DFT results

[r2SCAN+rVV10] Ir4OS7 (P2/m, no. 10): volume = 15.9 Å³ per atom